With r²SCAN+rVV10, we obtain for Si(111) bearing one H per top Si atom, following adsorption of 6.9 H per nm² (1.15 nm² surface cell) (remark: a rebuilt layer, which a real surface needn't reach; from a provisional projection) a bond-averaged H-Si ICOHP for added H atoms with Si coordination number 1 of -6.10 eV and a mean ICOBI per H–Si bond, added H with 1 Si neighbors of 0.93. With r²SCAN+rVV10, we obtain for an otherwise bare NiSi(010) slab (Pnma, with b the smallest lattice parameter) carrying 14.2 H adatoms per nm² (1.13 nm² surface cell) (remark: a rebuilt layer, which a real surface needn't reach; from a provisional projection; the starting surface has a lower form) a bond-averaged H-Si ICOHP for added H atoms with Si coordination number 1 of -6.00 eV and a mean ICOBI per H–Si bond, added H with 1 Si neighbors of 0.86.